DFT results

1. fcc Ag(111) with one adsorbed Ag atom per cell, 117 Å² surface cell: PBEsol + Boltzmann transport (remark: the same calculation in r2SCAN missed its lab check) diffuseness 1 - p of electron scattering (share of drift momentum lost, 0 if specular) 0.296, added resistivity times thickness per surface of a thick film 4.54 μΩ cm nm, diffuse-scattering cross-section per defect 20.1 Å², rise in resistivity times thickness over the clean surface's, scaled to one defect per nm² 3.07 μΩ cm nm
2. Si, hydrogen–vacancy complex (H_i–V_Si), net spin 0 μB at charge +1 and 1 μB at charge 0: DD-r²SCAN (remark: the carrier changes its orbital on the way; from an extrapolated curve; such barriers missed their lab check, and real ones can be far lower) classical capture barrier from the configuration-coordinate curves (electron capture at charge +1) 1.42 eV
3. gas-phase EI fragmentation ZnCl(OCH2CF3) + e⁻ → [OCH2CF3]⁺ (rearrangement ion) + ZnCl + 2e⁻: ωB97M-V//ωB97X-D3(BJ) (remark: not checked against measurements) thermochemical threshold energy at 0 K 11.50 eV
4. thermal ALD of Ni2Si on Ni-terminated δ-Ni2Si(100) (axes b < a < c) from NiCp(NO), then SiHCl3, then H2, doses: 10 Pa for 2 s then 100 Pa for 10 s then 100 Pa for 10 s, with 5 s purges: a mean-field microkinetic model on r²SCAN+rVV10//rev-vdW-DF2 (worse than guessing on published processes) (remark: this model missed its lab check; the precursor already loosens a ligand as it lands; the model has no sink for the precursor's carbon, so any that stays limits growth; some by-products' volatility is assumed; self-limited growth; the amount may depend on the film's assumed reach) net Ni growth per cycle (300 °C) 5.1 atoms/nm², net Si growth per cycle (300 °C) 2.5 atoms/nm², net Ni growth per cycle (400 °C) 7.6 atoms/nm², net Si growth per cycle (400 °C) 3.8 atoms/nm²
5. Hf0.5Zr0.5O2, o-phase, Pbca, antipolar, stress-free, one quasi-random Hf16Zr16O64 cell: DFT-PBEsol (remark: not checked against measurements) energy relative to the polar Pca21 phase -14.0 meV per formula unit
6. In2O3 (amorphous), reaction In-O + H2O → In-OH + H-O of one molecule with one In-O bond, at one 2.19 Å bond picked as typical, with the attacked In bonded to 6 O, and the leaving O to 4 In at angles of 98°, 106° and 108° to the bond, in the product: r²SCAN+rVV10 (remark: a learned potential made the glass; other bonds change too; the molecule falls apart with no barrier; the attacked bond doesn't fully break) distance from the attacked In to the leaving O 2.24 Å, distance from the attacked In to the molecule's O 2.58 Å, distance from the molecule's O to the transferred H 2.98 Å, distance from the leaving O to the transferred H 0.99 Å
7. beta-Ga2O3 (C2/m), C on O's site next to Mg on Ga's site, in its lowest form at each charge: hybrid DFT (HSE06) (remark: the supercell may bias an open shell's anisotropy; not checked against measurements) slope of the formation energy with tensile biaxial strain in the (001) plane (charge 0) -58 meV/%, slope of the formation energy with tensile strain under uniaxial stress along [100] (charge 0) 30 meV/%
8. N vacancy near the interface of SiO2 on the polar faces of GaN, 1.3 Å into the GaN from interface 1, the Ga face, (0001), of GaN against SiO2, at a site bonded to 4 Ga: hybrid DFT (HSE06) (remark: one site in one model; one charge is only metastable; the defect moves or rebonds away from this site; includes a wider rearrangement of the stack; this method missed its lab check) transition level above valence band of amorphous SiO2 (-1/-3) 5.31 eV, transition level below conduction band of amorphous SiO2 (-1/-3) 2.16 eV
9. H2O/monolayer MoS2, freestanding, coverage 0.72 per nm², intact: r²SCAN+rVV10 shortest nonbonded distance from adsorbate H to surface S 2.79 Å, largest change in O-H bond length on adsorption 0.002 Å
10. isolated slab with 6 metal-atom layers built from bulk P42/nmc ZrO2 in the (110) orientation, indexed on a 3.6 × 3.6 × 5.2 Å cell, at -3% biaxial strain, bare: one-shot HSE06 on r²SCAN+rVV10 orbitals and geometries (remark: not checked against measurements) energy of the equally strained crystal that it was cut from relative to the bulk monoclinic (P21/c) phase without strain 175.7 meV per cation
11. InGaZnO4 (P2/m), Si on Ga's site next to interstitial O, Ga and Zn ordered in rows, charge 0, spin 1/2, about C1 symmetry, nucleus: O with 1 Si at 1.70 Å and 1 Ga at 1.83 Å, 2.02 Å from the atom with the most spin: hybrid DFT (HSE06) (remark: this charge is never the stable one) principal ¹⁷O hyperfine value (smallest in size) 0.03 MHz, principal ¹⁷O hyperfine value (middle in size) 0.83 MHz, principal ¹⁷O hyperfine value (largest in size) -214 MHz, core-polarization part of the isotropic ¹⁷O hyperfine coupling 60.7 MHz
12. In-Ga-Zn oxide (amorphous, 2:1:3 metal atomic ratio), O atom (bonded to 1 In and 3 Zn; 3.25 Å from the defect) at an O vacancy holding two H (charge +2; as one H on metal and a hydroxyl; the missing O was bonded to 1 In and 2 Zn; nearest metals Zn at 1.9 Å, In at 2.2 Å, Zn at 2.4 Å, In at 3.1 Å and Zn at 3.6 Å): LAK on r²SCAN geometries (remark: such values missed their lab check; a learned potential made the glass) quadrupole coupling C_Q of ¹⁷O 3.30 MHz
13. gas-phase reaction Hf(CH3)2Cp2 + SiH(OSiH3)3 → Hf(Si(OSiH3)3)(CH3)Cp2 + CH4, second reactant: a molecular model of a hydride; surface modeled: silica: ωB97X-D3(BJ) Hf-C distance (reacting bond in the first reactant) 2.25 Å, Hf-C Mayer bond order (reacting bond in the first reactant) 1.07, Hirshfeld charge on the Hf in the first reactant 0.53 e, H-Si distance (reacting bond in the second reactant) 1.47 Å, H-Si Mayer bond order (reacting bond in the second reactant) 0.97
14. amorphous SiO2, one Kr atom: r²SCAN+rVV10 (remark: not checked against measurements; a learned potential made the glass) barrier to permeation (highest point of the easiest path through the glass, relative to the free gas, median over 5 cells) 1.62 eV, barrier to permeation with zero-point energy (highest point of the easiest path through the glass, relative to the free gas, median over 5 cells) 1.64 eV, barrier to diffusion (highest point of the easiest path through the glass, relative to the lowest site, median over 5 cells) 1.89 eV, barrier to diffusion with zero-point energy (highest point of the easiest path through the glass, relative to the lowest site, median over 5 cells) 1.90 eV
15. hexagonal MoSi2, iodine on the silicon site (I_Si): hybrid DFT (HSE06) (remark: this charge state isn't settled) distance from the I atom to its nearest neighbour, Mo (charge +3) 2.60 Å, displacement of the I atom from the lattice site (charge +3) 0.01 Å, distance from the I atom to its nearest neighbour, Mo (charge +2) 2.60 Å, displacement of the I atom from the lattice site (charge +2) 0.02 Å, distance from the I atom to its nearest neighbour, Mo (charge +1) 2.61 Å, displacement of the I atom from the lattice site (charge +1) 0.03 Å
16. a (100) superlattice of rutile TiO2 and SnO2, 3 and 1 cation planes in turn, stress-free, space group P2, the ideal rutile cell's axes: r²SCAN+rVV10 (remark: not checked against measurements) lattice constant a 4.633 Å, lattice constant b 4.627 Å, lattice constant c 3.013 Å, volume per formula unit 32.29 Å³, largest deviation of a cell angle from 90° 0.1 degrees
17. CH3NCCH2 adsorbed on the (111) facet of NiSi2 with Si as the terminating layer: rev-vdW-DF2 shortest bond from adsorbate C to surface Si 1.96 Å, shortest bond from adsorbate C to surface Ni 2.04 Å, shortest bond from adsorbate N to surface Si 1.77 Å, C-H bond length within the adsorbate 1.10 Å, C-C bond length within the adsorbate 1.51 Å, longest C-N bond length within the adsorbate 1.45 Å
18. free-standing (0001) film of 2 cation layers cut from hexagonal (P-3m1) La2O3, indexed on a 3.9 × 3.9 × 6.1 Å cell, bare: r²SCAN+rVV10 (remark: not checked against measurements) effective coordination number in cation layer 1 (counted from the surface, mean of both faces) 4.9
19. orthorhombic Ga2NiY (Cmcm), r2SCAN structure, axes a < c < b: PBEsol + Boltzmann transport with a constant relaxation time (remark: the same calculation in r2SCAN missed its lab check on Hall coefficients for a constant mean free path; so anisotropic that a polycrystal's value can lie far from the mean) ordinary weak-field Hall coefficient at 295 K (negative if electron-like) (field along a) 0.766 ×10⁻¹⁰ m³/C, ordinary weak-field Hall coefficient at 295 K (negative if electron-like) (field along b) 2.47 ×10⁻¹⁰ m³/C, ordinary weak-field Hall coefficient at 295 K (negative if electron-like) (field along c) 3.92 ×10⁻¹⁰ m³/C, ordinary weak-field Hall coefficient at 295 K (negative if electron-like) (averaged over directions) 2.38 ×10⁻¹⁰ m³/C
20. surface reaction C2H6(ads) → C2H5(ads) + H(ads) on the Mo/N-terminated (001) plane of β-Mo2N: rev-vdW-DF2 (remark: not checked against measurements) reaction energy (each species adsorbed separately) -0.10 eV
21. dissociation step *CHNH2 → *NH2 + *CH on the (110) facet of NiAl terminated by both Al and Ni: optB88-vdW//rev-vdW-DF2 (remark: not checked against measurements) reaction energy (each species adsorbed separately) -0.48 eV
22. Al0.75Sc0.25N:Zn (layered hexagonal, planarity enforced, Zn = 12.5% of cations, compensating V_N = 4.17% of N sites), stress-free, one quasi-random Al30Sc12Zn6N46 cell: r²SCAN+rVV10 volume per cation site 21.72 Å³, c/a ratio 1.254
23. vacant O site near the interface of the HfO2/SiO2 stack on the (110) face of Si, 2.9 Å into the amorphous HfO2 from interface 2, the first interface of SiO2 with HfO2, at a site bonded to 4 Hf: hybrid DFT (HSE06) (remark: one site in one model; one charge is only metastable; the glass itself may hold the carrier; a nearby site is lower; a lower state of another sort isn't counted; this method missed its lab check) transition level above valence band of Si (+1/0) 1.20 eV, transition level below conduction band of Si (+1/0) -0.07 eV, transition level above valence band of amorphous SiO2 (+1/0) 4.91 eV, transition level below conduction band of amorphous SiO2 (+1/0) 2.56 eV, transition level above valence band of amorphous HfO2 (+1/0) 3.96 eV, transition level below conduction band of amorphous HfO2 (+1/0) 1.59 eV
24. monoclinic HfO2, averaged over directions: r²SCAN + Boltzmann transport (3- and 4-phonon and isotope scattering) (remark: not checked against measurements; the host's anharmonic force constants fit less well than usual) lattice thermal conductivity at 300 K (free paths limited by boundaries to 20 nm) 5.42 W/(m K), lattice thermal conductivity at 300 K (free paths limited by boundaries to 100 nm) 8.49 W/(m K), lattice thermal conductivity at 300 K (free paths limited by boundaries to 1000 nm) 11.7 W/(m K)